transition-state theory on HSE06-D3(BJ)//r2SCAN+rVV10 predicts that the reaction O-H* + Hf(NMe2)4 → O-Hf(NMe2)3* + HNMe2 (Hf(NMe2)4 = tetrakis(dimethylamido)hafnium) at a full inhibitor layer of acetylacetone (enol) (bound by Hacac + OH* → C5H7O2* + H2O; 3.6 per nm²), less one molecule per cell, on amorphous Al2O3 with 7.2 OH per nm² (1.11 nm² cell, gas at 10 Pa) (remark: not checked against measurements; an unconfirmed saddle; one patch of a glass that a learned potential made; the separated products may be too high; the slab has a lower form; with estimated vibrations) has a log10(r_net / s⁻¹) per site at 150 °C, competing reactions neglected of -16.3, a log10(r_net / s⁻¹) per site at 250 °C, competing reactions neglected of -14.7 and a log10(r_net / s⁻¹) per site at 350 °C, competing reactions neglected of -13.5.
HSE06 gives Mo replacing Si in 4H-SiC (on the quasi-cubic site of Si, net spin 1 μB at charge +1 and 2 μB at charge 0) (remark: such energies were too low in their lab check) a vertical photoluminescence energy for electron capture at charge +1 of 1.61 eV, a vertical photoionization energy for electron emission from charge state 0 of 2.28 eV, a vertical emission energy for radiative hole capture at charge state 0 of 0.86 eV and a vertical optical ionization energy, hole to the valence band, initial charge state +1 of 1.53 eV.
RPBE gives a single Ru adatom at an A step (with a square microfacet) of fcc Co(111) (remark: the same calculation in r2SCAN+rVV10 missed its lab check on barriers) a hopping activation energy on the upper side of the step, on the terrace of 0.072 eV, an edge-diffusion activation barrier at the lower step edge (hop mechanism) of 0.260 eV, an E_a for step descent by hopping (initial state at the upper step edge) of 0.783 eV, a Schwoebel barrier for hopping over the step edge (descent saddle less terrace saddle) of 0.841 eV, a step-descent barrier by exchange, from the upper step edge of 0.192 eV and a saddle-point energy for step descent by exchange relative to the terrace-diffusion saddle point of 0.250 eV.
r2SCAN ΔSCF on HSE06 geometries gives a Zr atom (bonded to 6 O at 2.01 to 2.48 Å; 4.8 Å into the amorphous Hf0.5Zr0.5O2 from the SiO2/Hf0.5Zr0.5O2 interface nearest the channel's upper face) in a stack of Hf0.5Zr0.5O2 on Si(001) with an interfacial SiO2 layer (remark: atoms' shifts narrowly missed their lab check; one small model of the interface; a final state kept from drawing electrons into an empty level) a ΔE_B(Zr 3d) referenced to the average line position inside the a-Hf0.5Zr0.5O2 layer of 0.18 eV.
r2SCAN-D4//ωB97X-D3(BJ) predicts that the gas-phase dissociation PMe2(NEt2) → PMe(NEt2) + CH3 (remark: not checked against measurements) has a bond dissociation energy (BDE) at 0 K of 2.63 eV.
r2SCAN gives a Ga atom (bonded to 4 O; 3.01 Å from the defect) at an O vacancy holding two H (charge +2; as one H on metal and a hydroxyl; the missing O was bonded to 1 In, 1 Ga and 1 Zn; nearest metals Ga at 1.8 Å, Zn at 2.1 Å, In at 2.1 Å, Ga at 3.0 Å and Zn at 3.6 Å) in amorphous In-Ga-Zn-O (In:Ga:Zn = 2:1:1) (remark: not checked against measurements; a learned potential made the glass; includes a lasting rearrangement of the glass; without the cell's charged background, about 0.2 eV higher per unit of positive charge; with the core hole its sign may differ) a Ga 1s BE shift (initial state only) vs. mean Ga BE of the defect-free film of 0.44 eV and an initial-state chemical shift of the Ga 1s XPS binding energy from the same atom's defect-free value of 0.03 eV.
G₀W₀@r2SCAN + r2SCAN relaxation energies predicts that In on Ca's site in CaF2 (Fm-3m) (remark: an unsure finite-size correction; the host's gap may be too narrow; not converged with the cell's size; not checked against measurements) has an E(-1/-3) - E_VBM of 10.80 eV.
RPBE//rev-vdW-DF2 predicts that the dissociation of adsorbed CoI into adsorbed Co and I on Si-terminated CoSi2(111) has an activation barrier relative to the adsorbed reactant of 0.39 eV.